{"formula": "Pb2CdSTe2", "sg": "P-3m1", "case": "neutral Te vacancy, 24-atom cell", "xc": "r²SCAN", "mean outward shift of the defect site's first shell of neighbours [Å]": -0.043, "largest shift of a host atom [Å]": 0.454}
{"formula": "CaMg₄Ag₂", "sg": "P4₂/mnm, tetragonal", "case": "neutral Ca-site vacancy (V_{Ca}), 28-atom cell", "xc": "r²SCAN", "mean outward shift of the defect site's first shell of neighbours [Å]": 0.027, "largest shift of a host atom [Å]": 0.117}
{"formula": "MgY₂ScC", "sg": "P4/mmm, tetragonal", "case": "neutral Mg antisite on the Y site (Mg_{Y}), 40-atom cell", "xc": "r²SCAN", "mean outward shift of the defect site's first shell of neighbours [Å]": 0.049, "largest shift of a host atom [Å]": 0.094}
{"formula": "HfNb₃V₂N₆", "sg": "P3m1, trigonal", "case": "neutral N-site vacancy (v_{N}) (site 1 of 6), 48-atom cell", "xc": "r²SCAN", "mean outward shift of the defect site's first shell of neighbours [Å]": 0.010, "largest shift of a host atom [Å]": 0.135}
{"formula": "YRu₂Ga₂B", "sg": "P4/mmm, tetragonal", "case": "neutral Ru antisite on the Ga site (Ru_{Ga}), 24-atom cell", "xc": "r²SCAN", "mean outward shift of the defect site's first shell of neighbours [Å]": 0.003, "largest shift of a host atom [Å]": 0.092}
{"formula": "Pd₃NiSi₄", "sg": "Pm, monoclinic", "case": "neutral Ni antisite on the Pd site (Ni_{Pd}) (site 3 of 3), 32-atom cell", "xc": "r²SCAN", "mean outward shift of the defect site's first shell of neighbours [Å]": -0.057, "largest shift of a host atom [Å]": 0.114}
{"formula": "Sc₂HfFe₉", "sg": "R3̄m, rhombohedral", "case": "neutral Fe-site vacancy (V_{Fe}) (site 2 of 3), 36-atom cell", "xc": "PBEsol", "mean outward shift of the defect site's first shell of neighbours [Å]": -0.096, "largest shift of a host atom [Å]": 0.135}
{"formula": "Ta₃B₂As", "sg": "P6₃/mmc, hexagonal", "case": "neutral As-site vacancy (V_{As}), 36-atom cell", "xc": "r²SCAN", "mean outward shift of the defect site's first shell of neighbours [Å]": 0.033, "largest shift of a host atom [Å]": 0.041}
{"formula": "SnPtS4", "sg": "P-3m1", "case": "neutral S vacancy (site 1 of 4), 36-atom cell", "xc": "r2SCAN+D3(BJ)", "mean outward shift of the defect site's first shell of neighbours [Å]": 0.015, "largest shift of a host atom [Å]": 0.728}
{"formula": "Hf₂V₃Co", "sg": "R3̄m, rhombohedral", "case": "neutral Hf-site vacancy (v_{Hf}), 24-atom cell", "xc": "r²SCAN", "mean outward shift of the defect site's first shell of neighbours [Å]": 0.005, "largest shift of a host atom [Å]": 0.068}
{"formula": "Y₅Au₂Sb", "sg": "I4/mcm, tetragonal", "case": "neutral Sb-site vacancy (V_{Sb}), 32-atom cell", "xc": "r²SCAN", "mean outward shift of the defect site's first shell of neighbours [Å]": 0.032, "largest shift of a host atom [Å]": 0.040}
{"formula": "Mg2Al4Si5O18", "sg": "Cccm", "case": "neutral Al-on-Mg antisite, 58-atom cell", "xc": "r²SCAN", "mean outward shift of the defect site's first shell of neighbours [Å]": -0.142, "largest shift of a host atom [Å]": 0.167}
{"formula": "Ga₅NAs₄", "sg": "Imm2, orthorhombic", "case": "neutral Ga-site vacancy (V_{Ga}) (next to 2 N), 30-atom cell", "xc": "r²SCAN", "remark": "doubtful: the result may have an error that comes from the set-up or the analysis", "mean outward shift of the defect site's first shell of neighbours [Å]": 0.478}
{"formula": "SrCu₁₂", "sg": "C2/m, monoclinic", "case": "neutral Cu-site vacancy (V_{Cu}) (10-fold site), 26-atom cell", "xc": "r²SCAN", "mean outward shift of the defect site's first shell of neighbours [Å]": -0.022, "largest shift of a host atom [Å]": 0.096}
{"formula": "VMoMnFeAl", "sg": "R3m, rhombohedral", "case": "neutral Mn-site vacancy (v_{Mn}), 35-atom cell", "xc": "r²SCAN", "mean outward shift of the defect site's first shell of neighbours [Å]": -0.054, "largest shift of a host atom [Å]": 0.086}
{"formula": "LaCu₁₀In", "sg": "Pmmm, orthorhombic", "case": "neutral Cu-site vacancy (V_{Cu}) (site 1 of 5), 24-atom cell", "xc": "r²SCAN", "mean outward shift of the defect site's first shell of neighbours [Å]": -0.056, "largest shift of a host atom [Å]": 0.058}
{"formula": "NpH3", "sg": "P-3m1", "case": "neutral H vacancy (site 1 of 3), 48-atom cell", "xc": "PBEsol", "mean outward shift of the defect site's first shell of neighbours [Å]": 0.011, "largest shift of a host atom [Å]": 1.875}
{"formula": "Ca4Au5Si3", "sg": "Cm", "case": "neutral Ca vacancy (next to 7 Au, 4 Ca and 5 Si), 36-atom cell", "xc": "r²SCAN", "mean outward shift of the defect site's first shell of neighbours [Å]": -0.032, "largest shift of a host atom [Å]": 0.096}
{"formula": "ZrNi₄Cu", "sg": "F4̄3m, cubic", "case": "neutral Cu antisite on the Zr site (Cu_{Zr}), 24-atom cell", "xc": "r²SCAN", "mean outward shift of the defect site's first shell of neighbours [Å]": -0.037, "largest shift of a host atom [Å]": 0.083}
{"formula": "VTiTaO₆", "sg": "P4₂nm, tetragonal", "case": "neutral Ti antisite on the vanadium site (Ti_{V}), 36-atom cell", "xc": "r²SCAN", "mean outward shift of the defect site's first shell of neighbours [Å]": -0.042, "largest shift of a host atom [Å]": 0.085}
{"formula": "NaCl-type neptunium nitride", "case": "neutral N-site vacancy (V_{N}), 32-atom cell", "xc": "PBEsol", "mean outward shift of the defect site's first shell of neighbours [Å]": -0.043, "largest shift of a host atom [Å]": 0.043}
{"formula": "ZrRuSi", "sg": "Cc, monoclinic", "case": "neutral Ru antisite on the Si site (Ru_{Si}) (next to 6 Ru and 3 Zr), 36-atom cell", "xc": "r²SCAN", "mean outward shift of the defect site's first shell of neighbours [Å]": 0.029, "largest shift of a host atom [Å]": 0.392}
{"formula": "Hf₄IrZn₃", "sg": "Pmmm, orthorhombic", "case": "neutral Hf-site vacancy (V_{Hf}) (next to 8 Zn), 32-atom cell", "xc": "r²SCAN", "mean outward shift of the defect site's first shell of neighbours [Å]": -0.337, "largest shift of a host atom [Å]": 0.394}
{"formula": "K₄HClBr₂", "sg": "P2/m, monoclinic", "case": "neutral Br-site vacancy (V_{Br}) (site 2 of 2), 32-atom cell", "xc": "r²SCAN", "mean outward shift of the defect site's first shell of neighbours [Å]": -0.006, "largest shift of a host atom [Å]": 0.010}
{"formula": "NbRu₂Fe", "sg": "Fm3̄m, cubic", "case": "neutral Ru-site vacancy (V_{Ru}), 32-atom cell", "xc": "r²SCAN", "mean outward shift of the defect site's first shell of neighbours [Å]": -0.062, "largest shift of a host atom [Å]": 0.086}
{"formula": "La₂ZnPtO₆", "sg": "R3̄, rhombohedral", "case": "neutral La-site vacancy (V_{La}), 30-atom cell", "xc": "r²SCAN", "mean outward shift of the defect site's first shell of neighbours [Å]": 0.133, "largest shift of a host atom [Å]": 0.196}
{"formula": "Mg₂CdZn₂O₅", "sg": "C2, monoclinic", "case": "neutral Mg-site vacancy (V_{Mg}), 30-atom cell", "xc": "r²SCAN", "mean outward shift of the defect site's first shell of neighbours [Å]": 0.255, "largest shift of a host atom [Å]": 0.276}
{"formula": "Zn₄S₂SeTe", "sg": "Pmm2, orthorhombic", "case": "neutral S antisite on the Te site (S_{Te}), 32-atom cell", "xc": "r²SCAN", "mean outward shift of the defect site's first shell of neighbours [Å]": -0.216, "largest shift of a host atom [Å]": 0.217}
{"formula": "MgCdZnSe3", "sg": "P3m1", "case": "neutral Zn vacancy, 54-atom cell", "xc": "r²SCAN", "mean outward shift of the defect site's first shell of neighbours [Å]": 0.026, "largest shift of a host atom [Å]": 0.413}
{"formula": "SrIr₅Zn₇", "sg": "C2, monoclinic", "case": "neutral Ir antisite on the Zn site (Ir_{Zn}) (next to 4 Ir and 6 Zn), 26-atom cell", "xc": "r²SCAN", "mean outward shift of the defect site's first shell of neighbours [Å]": -0.026, "largest shift of a host atom [Å]": 0.131}
{"formula": "Sr2AgCu3P4", "sg": "P-4m2", "case": "neutral Cu vacancy (4-fold site), 30-atom cell", "xc": "r²SCAN", "mean outward shift of the defect site's first shell of neighbours [Å]": 0.141, "largest shift of a host atom [Å]": 0.157}
{"formula": "Zr₂Co₂Au", "sg": "P4/mbm, tetragonal", "case": "neutral Co antisite on the Zr site (Co_{Zr}), 30-atom cell", "xc": "PBEsol", "mean outward shift of the defect site's first shell of neighbours [Å]": -0.203, "largest shift of a host atom [Å]": 0.255}